{"compound": "Ti2GeO6", "space_group": "P-1, no. 2", "method": "r2SCAN", "calculated least direct gap [eV]": 3.78}
{"compound": "LiBC", "space_group": "I4/mcm", "method": "r2SCAN+rVV10", "volume [Å³/atom]": 9}
{"compound": "PtTe", "space_group": "R-3m, no. 166", "method": "r2SCAN", "shear modulus [GPa]": 25, "Young's modulus [GPa]": 65}
{"compound": "PbBAsO5", "space_group": "P31, no. 144", "system": "neutral point defect V_O", "method": "r2SCAN", "change of the net moment by a vacancy [μB]": 0.00}
{"compound": "Cu9Mg2GaSn4Te16", "space_group": "P-4", "method": "r2SCAN+rVV10", "net moment [μB/atom]": 0.0}
{"compound": "CsSn7Se8S6", "space_group": "P-3", "method": "r2SCAN+rVV10", "density [g/cm³]": 3.83, "energy above competing phases [meV/atom]": 41, "cohesive energy [eV/atom]": 3.49, "states at Fermi level [per eV per atom]": 0.24}
{"compound": "RbCuZnTe2", "space_group": "I-4m2", "method": "HSE06 with spin-orbit coupling", "calculated band gap [eV]": 1.6}
{"compound": "VO(AsO4)·3H2O", "space_group": "P-4, no. 81", "method": "HSE06", "calculated least direct gap [eV]": 3.98, "calculated band gap with spin-orbit coupling [eV]": 3.86}
{"compound": "Pt4Au3In", "space_group": "P4/mmm, no. 123", "system": "(113) face", "method": "r2SCAN", "work function [eV]": 5.2}
{"compound": "Ni7O8", "space_group": "Fm-3m, no. 225", "system": "(210) face", "method": "r2SCAN", "remark": "may be polar", "surface energy [J/m2]": 1.7}
{"compound": "Al3AsP2", "space_group": "Cc, no. 9", "method": "r2SCAN+rVV10", "density [g/cm³]": 2.86, "energy above competing phases [meV/atom]": 3, "cohesive energy [eV/atom]": 4.26}
{"compound": "Ti3Ru6AlSi2", "space_group": "Fddd, no. 70", "system": "(001) face", "method": "r2SCAN", "work function [eV]": 4.5}
{"compound": "Zr3TaN2", "space_group": "Cmcm, no. 63", "method": "r2SCAN", "density [g/cm³]": 8.70, "energy above competing phases [meV/atom]": 83, "cohesive energy [eV/atom]": 7.03, "states at Fermi level [per eV per atom]": 0.37}
{"compound": "Sc2Nb2F13", "space_group": "P-1, no. 2", "method": "r2SCAN", "shear modulus [GPa]": 31, "Young's modulus [GPa]": 69}
{"compound": "Cs2CuNbTe4", "space_group": "Fddd, no. 70", "method": "r2SCANh", "calculated least direct gap [eV]": 1.90, "calculated band gap with spin-orbit coupling [eV]": 1.48, "density [g/cm³]": 4.76, "energy above competing phases [meV/atom]": 3}
{"compound": "Tl2Nb2O7", "space_group": "Fd-3m", "method": "r2SCAN+rVV10", "energy of formation [eV/atom]": -2.2}
{"compound": "CaRh(OH)Te2", "space_group": "P3m1, no. 156", "method": "r2SCAN+rVV10", "density [g/cm³]": 5.93, "cohesive energy [eV/atom]": 4.37}
{"compound": "Ba3V6O17(O2)", "space_group": "P1", "method": "G0W0 from r2SCAN (with r2SCAN's spin-orbit coupling added)", "calculated least direct gap by G0W0 with spin-orbit coupling [eV]": 4.32}
{"compound": "Ti4Ta2Ga3C4", "space_group": "P-6m2, no. 187", "method": "r2SCAN", "density [g/cm³]": 7.75, "energy above competing phases [meV/atom]": 16, "cohesive energy [eV/atom]": 6.46, "states at Fermi level [per eV per atom]": 0.41}
{"compound": "Cs2Mg4SiF14", "space_group": "C2/m, no. 12", "method": "r2SCAN", "density [g/cm³]": 3.86, "energy above competing phases [meV/atom]": 33, "cohesive energy [eV/atom]": 4.83}
{"compound": "Ni19FeO20", "space_group": "C2/c, no. 15", "method": "r2SCAN+U", "bulk modulus [GPa]": 211}
{"compound": "LuCoB4", "space_group": "Pbam, no. 55", "method": "r2SCAN", "energy of formation [eV/atom]": -0.6}
{"compound": "LuAl23B48", "space_group": "R-3m", "method": "r2SCAN", "density [g/cm³]": 3.53, "energy above competing phases [meV/atom]": 35, "cohesive energy [eV/atom]": 5.40, "states at Fermi level [per eV per atom]": 0.11}
{"compound": "In4Se3", "space_group": "Pnnm, no. 58", "method": "r2SCAN+rVV10", "bulk modulus [GPa]": 34}
{"compound": "brownmillerite-type Ca2Al2O5", "method": "HSE06", "calculated band gap [eV]": 5.3}
{"compound": "CaFe2Ni3", "space_group": "P6/mmm, no. 191", "method": "PBEsol", "bulk modulus [GPa]": 136}
{"compound": "Ac3MgIr", "space_group": "R3m, no. 160", "method": "r2SCAN+rVV10", "energy of formation [eV/atom]": -0.4}
{"compound": "Na2Sr4(O2)5", "space_group": "C2/m", "method": "HSE06", "calculated least direct gap [eV]": 4.80, "calculated band gap with spin-orbit coupling [eV]": 4.56}
{"compound": "pyrochlore Cd2Ta2O7", "system": "(110) face", "method": "r2SCAN+U", "ionization energy [eV]": 6.2}
{"compound": "NaScZr2N4", "space_group": "R-3m", "method": "r2SCAN", "volume [Å³/atom]": 13}
{"compound": "BaLaMgSbO6", "space_group": "Pc, no. 7", "system": "(010) face", "method": "r2SCAN", "surface energy [J/m2]": 1.3}
{"compound": "Zn2SeS", "space_group": "I-42d", "system": "(102) surface", "method": "r2SCAN", "surface energy [J/m2]": 0.5}